Calculated properties

| formula | case | functional | remark | oxygen-17 quadrupolar coupling C_Q [MHz] |
|---|---|---|---|---|
| amorphous ternary oxide containing gallium and zinc in a mole ratio of 1 to 1 | O atom (bonded to 3 Zn; 3.30 Å from the defect) at an O vacancy holding two H (charge +2; as one H on metal and a hydroxyl; the missing O was bonded to 1 Ga and 2 Zn; nearest metals Ga at 1.7 Å, Zn at 2.1 Å, Zn at 2.1 Å, Zn at 2.9 Å and Zn at 3.8 Å) | LAK on r2SCAN geometries | such values missed their lab check; a learned potential made the glass | 5.21 |